{"compound": "cubic yttria", "system": "hydrogen interstitial (H_{i}), overall spin moment 1 μB when the defect charge is 0, 0 μB when it is -1, metastable arrangement when it is 0", "method": "HSE06", "remark": "one charge is never the lowest (negative U); such values missed their lab check", "ΔE_rel at q = 0, initial geometry q = -1 [eV]": 1.25, "Huang–Rhys factor S for relaxation in charge state 0 from the geometry of charge state -1": 35, "energy of the effective phonon mode at charge 0, 1D configuration coordinate for the 0/-1 transition [meV]": 31, "ΔE_rel at q = -1, initial geometry q = 0 [eV]": 1.49, "Huang–Rhys factor S for relaxation in charge state -1 from the geometry of charge state 0": 39, "energy of the effective phonon mode at charge -1, 1D configuration coordinate for the 0/-1 transition [meV]": 34}